DFT results

Ir on Zr's site in ZrO2 (space group P42/nmc) was studied in r2SCAN, where its QTAIM charge of the Ir atom with the defect in the +7 charge state equals 2.48 e, its QTAIM charge of the Ir atom with the defect in the +5 charge state equals 2.43 e, its QTAIM charge of the Ir atom with the defect in the +2 charge state equals 2.34 e, its QTAIM charge of the Ir atom with the defect in the 0 charge state equals 1.82 e, its QTAIM charge of the Ir atom with the defect in the -1 charge state equals 1.46 e and its QTAIM charge of the Ir atom with the defect in the -3 charge state equals 0.57 e.
Al(C2H5)2(MeCp) adsorbed on Al/Sc-terminated Al3Sc(111) was studied in detailed balance with unit sticking on rev-vdW-DF2 (remark: this method missed its lab check on binding energies), where its log10(kd/s⁻¹) for desorption at 200 °C equals 1.3, its log10(kd/s⁻¹) for desorption at 300 °C equals 4.4 and its log10(kd/s⁻¹) for desorption at 400 °C equals 6.5.